DFT results

r²SCAN+rVV10 gives the reaction Si-O + HCl → Si-Cl + H-O of one molecule with one Si-O bond in porous organosilicate glass (SiCOH) with two methyl groups to three Si (modelled as Si27C18O45H54) (at one 1.64 Å bond picked for a low transition state, with the attacked Si bonded to 3 O and 1 C, and the leaving O to 2 Si at an angle of 133° to the bond) (remark: the glass is a bond-switching model) a zero-point correction to the energy of the molecule beside the bond before it reacts (relative to the free gas and the empty glass) of 0.05 eV and a zero-point correction to the reaction energy (from the free gas and the empty glass) of 0.12 eV.

r²SCAN+rVV10 gives the reaction Si-N + HF → Si-F + H-N of one molecule with one Si-N bond in hydrogenated amorphous silicon carbonitride (a-SiCN:H, 39 at.% H, Si36N22C28H54 cell) (at one 1.77 Å bond picked for a low transition state, with the attacked Si bonded to 1 H and 3 N, and the leaving N to 1 H and 2 Si at angles of 114° and 126° to the bond) (remark: the glass is a bond-switching model) a zero-point correction to the energy of the molecule beside the bond before it reacts (relative to the free gas and the empty glass) of 0.07 eV and a zero-point correction to the reaction energy (from the free gas and the empty glass) of 0.12 eV.